When CuC3NH4I (P-1, #2) is calculated with r2SCAN+rVV10, the mean atoms-in-molecules (AIM) charge on N is -1.30 e, the mean atoms-in-molecules (AIM) charge on H is 0.06 e, the mean atoms-in-molecules (AIM) charge on Cu is 0.48 e, the mean atoms-in-molecules (AIM) charge on C is 0.34 e and the mean atoms-in-molecules (AIM) charge on I is -0.45 e.
We ran r²SCAN on W2FePt (I4/mmm, #139) and found that its mean atoms-in-molecules (AIM) charge on W is 0.51 e, its mean atoms-in-molecules (AIM) charge on Fe is 0.29 e and its mean atoms-in-molecules (AIM) charge on Pt is -1.30 e.
We ran r²SCAN on CaNi2AsN (Cmcm, #63) and found that its mean atoms-in-molecules (AIM) charge on Ca is 1.44 e, its mean atoms-in-molecules (AIM) charge on Ni is 0.26 e, its mean atoms-in-molecules (AIM) charge on As is -0.57 e and its mean atoms-in-molecules (AIM) charge on N is -1.39 e.
We ran r2SCAN+rVV10 on Na2UZr2Se6 (C2/m, #12) and found that its mean atoms-in-molecules (AIM) charge on Na is 0.86 e, its mean atoms-in-molecules (AIM) charge on U is 1.83 e, its mean atoms-in-molecules (AIM) charge on Zr is 1.92 e and its mean atoms-in-molecules (AIM) charge on Se is -1.23 e.
We ran r²SCAN on VNi4P16 (C2/c, #15) and found that its mean atoms-in-molecules (AIM) charge on V is 1.22 e, its mean atoms-in-molecules (AIM) charge on Ni is 0.22 e and its mean atoms-in-molecules (AIM) charge on P is -0.13 e.
We ran r2SCAN+rVV10 on C22H27Cl2NSn (C2, #5) and found that its mean atoms-in-molecules (AIM) charge on N is -1.06 e, its mean atoms-in-molecules (AIM) charge on H is 0.07 e, its mean atoms-in-molecules (AIM) charge on Sn is 1.74 e, its mean atoms-in-molecules (AIM) charge on C is -0.05 e and its mean atoms-in-molecules (AIM) charge on Cl is -0.73 e.
When Mg13Au2 (P-1, #2) is calculated with r²SCAN, the mean atoms-in-molecules (AIM) charge on Mg is 0.70 e and the mean atoms-in-molecules (AIM) charge on Au is -4.55 e.
When YMg11Pd (C2/m, #12) is calculated with r²SCAN, the mean atoms-in-molecules (AIM) charge on Y is 1.37 e, the mean atoms-in-molecules (AIM) charge on Mg is 0.81 e and the mean atoms-in-molecules (AIM) charge on Pd is -6.21 e.